Computed values

AM05 run on monoclinic Cd2Hg2S3Te in Pm, #6, neutral Hg_Te center, pure-element reservoirs, 32-atom supercell (remark: doubtful: it includes the strain energy of another functional's geometry) finished: defect formation energy = 1.28 eV